formula  system  method  remark  homogeneous-switching coercive field from the path's steepest slope, forward [MV/cm]  intrinsic coercive field from the maximum slope of the switching path, backward [MV/cm]
HfO₂ in the polar orthorhombic Pca2_1 phase  (111) film at 0% biaxial strain, uniform polarization reversal with oxygen crossing the cation planes, through Pbcm  DFT (LDA)  the same calculation in r2SCAN+rVV10 missed its lab check; real films switch at far lower fields  18.7  18.7